{"compound": "(010) MgZnO₂ surface", "space_group": "Cmmm", "system": "11.7 Å slab", "method": "r²SCAN", "E_surf [J m⁻²]": 3.5}
{"compound": "(11-20) InGaPAs surface", "space_group": "R3m", "system": "8.3 Å slab", "method": "GGA-PBE", "E_surf [J m⁻²]": 0.5}
{"compound": "karrooite (magnesium dititanate)", "system": "(001) slab, 10.0 Å slab", "method": "SevenNet-l3i5 (machine-learned potential)", "E_surf [J m⁻²]": 1.0}
{"compound": "zabuyelite (dilithium carbonate)", "space_group": "C2/c", "system": "(001) slab, 8.4 Å slab", "method": "GGA-PBEsol", "E_surf [J m⁻²]": 0.2}